According to optB86b-vdW on r2SCAN geometries, Os on the Ti site (Os$_{Ti}$) in TiN (titanium(III) nitride) (space group Fm$\bar{3}$m, cubic) (remark: not checked against measurements) has a heat of solution of osmium (references: bulk Os and bulk Ti) of 5.83 eV. At the r2SCAN level, Ni on the Sc site (Ni$_{Sc}$) in ScAl (space group Pm$\bar{3}$m, cubic) (remark: not checked against measurements; may not be converged with the cell's size) shows a heat of solution of nickel (references: bulk Ni and bulk Sc) of 0.40 eV. At the rev-vdW-DF2 on r2SCAN+rVV10 geometries level, one NH3 molecule in non-crystalline SiOₓ of composition x = 1.5 (Si$_{44}$O$_{66}$ cell) (at one cell's lowest site, centred 2.2 Å from the nearest atom of the undisturbed glass, closest contact N to Si 1.96 Å) (remark: not checked against measurements; the glass is a bond-switching model) shows an insertion energy (from the gas phase, negative when bound) of -0.71 eV. At the r2SCAN level, Cu on the Si site (Cu$_{Si}$) in NiSi$_2$ (nickel disilicide) (space group Fm$\bar{3}$m, cubic) (remark: not checked against measurements) shows a heat of solution of copper (references: bulk Cu and bulk Si) of -0.69 eV. According to r2SCAN, Zr_i in amorphous InGaZnO$_4$ (charge +4, Fermi level at mid-gap, mean over cells' lowest sites) (remark: not checked against measurements; a learned potential made the glass) has a solution energy with bulk zirconium as the reference state of -8.63 eV and an insertion energy relative to an isolated Zr atom of -14.29 eV. According to optB86b-vdW on r2SCAN geometries, Na on the Nb site (Na$_{Nb}$) in NbC (columbium carbide) (space group Fm$\bar{3}$m, cubic) (rich limits set by the pure elements or spontaneous vacancies, ignoring other compounds) (remark: not checked against measurements) has a defect formation energy of dissolved Na, Nb-rich chemical potentials, bulk Na reference of 2.57 eV and a defect formation energy of dissolved Na, C-rich chemical potentials, bulk Na reference of 2.45 eV. At the PBEsol on r2SCAN geometries level, Ta on Rh's site in RhAl (space group Pm-3m) (rich limits set by the pure elements or spontaneous vacancies, ignoring other compounds) (remark: not checked against measurements) shows a defect formation energy of dissolved Ta, Rh-rich chemical potentials, bulk Ta reference of 3.39 eV and a defect formation energy of dissolved Ta, Al-rich chemical potentials, bulk Ta reference of 1.45 eV. At the RPBE on r2SCAN geometries level, Sn on N's site in MoN (space group Pnma) (remark: not checked against measurements; the perfect host can distort, which makes this less sure) shows an E$_{sol}$(Sn) vs. bulk Sn and N$_2$ of 8.34 eV.